DFT results

When the reaction Al* + 3 F* + 2 SiBr4(g) → AlFBr2(g) + 2 SiFBr3(g) at the added Al atom (originally bonded to 5 F) on (01-12) face of α-AlF3 after addition of one AlF3 formula unit (1.92 nm^2 surface supercell) is calculated with HSE06-D3(BJ)//r²SCAN+rVV10 (remark: r2SCAN+rVV10 missed its lab check on which materials etch), the overall reaction energy per atom removed is 2.65 eV.
We ran rev-vdW-DF2//r²SCAN+rVV10 on the reaction Al* + 3 CH3COOH(g) → Al vacancy holding 3 H + Al(CH3COO)3(g) at a top Al atom (originally bonded to 3 O) on bare α-Al2O3(0001) (1.37 nm² cell) (remark: r2SCAN+rVV10 missed its lab check on which materials etch) and found that its overall reaction energy per atom removed is -2.13 eV.
When the etch reaction HfF4(s) + 3 H(Me2amd)(g) → HfF(Me2amd)3(g) + 3 HF(g) (Me2amd = N,N'-dimethylacetamidinate) of HfF4 (bulk) [C2/c] is calculated with HSE06-D3(BJ)//r²SCAN+rVV10 (remark: only r2SCAN+rVV10 has a lab check's verdict), the overall reaction energy per atom removed is 3.51 eV.
We ran ωB97M-V//r²SCAN+rVV10 on the reaction Hf* + 4 F* + 4 HCOOH(g) → Hf vacancy + Hf(HCOO)4(g) + 4 HF(g) at a top Hf atom (originally bonded to 6 F) on amorphous form of HfF4 (1.39 nm^2 surface supercell) (remark: r2SCAN+rVV10 missed its lab check on which materials etch; one site of one small amorphous model) and found that its overall reaction energy per atom removed is 3.54 eV.
When the reaction Zr* + 4 F* + 4 HCl(g) → Zr vacancy + ZrCl4(g) + 4 HF(g) at a top Zr atom (originally bonded to 6 F) on amorphous form of ZrF4 (1.39 nm^2 surface supercell) is calculated with ωB97M-V//r²SCAN+rVV10 (remark: r2SCAN+rVV10 missed its lab check on which materials etch; one site of one small amorphous model), the overall reaction energy per atom removed is 3.85 eV.
When the reaction Ni* + 2 Cl* + H(Me2amd)(g) → Ni vacancy + NiCl(Me2amd)(g) + HCl(g) (Me2amd = N,N'-dimethylacetamidinate) at a top Ni atom (originally bonded to 5 Cl) on NiCl2(10-14) facet (1.44 nm^2 surface supercell) is calculated with HSE06-D3(BJ)//r²SCAN+rVV10 (remark: r2SCAN+rVV10 missed its lab check on which materials etch), the overall reaction energy per atom removed is 3.41 eV.
When the reaction Ga* + 3 F* + SiCl4(g) → GaF2Cl(g) + SiFCl3(g) at the added Ga atom (originally bonded to 6 F) on GaF3(01-12) carrying one additional GaF3 formula unit (2.01 nm^2 surface supercell) is calculated with r²SCAN+rVV10 (remark: this method missed its lab check on which materials etch), the overall reaction energy per atom removed is 2.04 eV.
We ran r²SCAN+rVV10 on the reaction Hf* + 4 Cl* + Hacac(g) → Hf vacancy + HfCl3(acac)(g) + HCl(g) at a top Hf atom (originally bonded to 4 O and 3 Cl) on Cl-terminated m-HfO2(-111) (9.2 Cl nm⁻²) (1.31 nm^2 surface supercell) (remark: this method missed its lab check on which materials etch; includes the strain of a crowded layer; may include a rearrangement of the surface) and found that its overall reaction energy per atom removed is 1.07 eV.
We ran r²SCAN+rVV10 on the reaction La* + 3 F* + H(Me2amd)(g) → La vacancy + LaF2(Me2amd)(g) + HF(g) (Me2amd = N,N'-dimethylacetamidinate) at a top La atom (originally bonded to 9 F) on LaF3(0001) facet (1.33 nm^2 surface supercell) (remark: this method missed its lab check on which materials etch) and found that its overall reaction energy per atom removed is 6.70 eV.
When the reaction Ga* + 3 F* + 2 HNMe2(g) → Ga vacancy + GaF(NMe2)2(g) + 2 HF(g) at a top Ga atom (originally bonded to 3 F and 2 O) on fluorinated β-Ga2O3(010) with 11.6 F/nm² (1.37 nm^2 surface supercell) is calculated with ωB97M-V//r²SCAN+rVV10 (remark: r2SCAN+rVV10 missed its lab check on which materials etch; the surface is metastable, as it has a lower form), the overall reaction energy per atom removed is 5.62 eV.
When the etch reaction NiF2(s) + Hhfac(g) → NiF(hfac)(g) + HF(g) of NiF2 (bulk) [P42/mnm] is calculated with HSE06-D3(BJ)//r²SCAN+rVV10 (remark: only r2SCAN+rVV10 has a lab check's verdict), the overall reaction energy per atom removed is 2.45 eV.
We ran RPBE//r²SCAN+rVV10 on the etch reaction CoCl2(s) + HI(g) → CoClI(g) + HCl(g) of CoCl2 (bulk) [R-3m] (remark: only r2SCAN+rVV10 has a lab check's verdict) and found that its overall reaction energy per atom removed is 0.56 eV.
When the reaction Mg* + 2 HCl(g) + NH3(g) → Mg vacancy holding 2 H + MgCl2(NH3)(g) at a top Mg atom (originally bonded to 5 O) on bare MgO(100) (1.41 nm² cell) is calculated with r²SCAN+rVV10 (remark: not checked against measurements), the overall reaction energy per atom removed is -0.26 eV.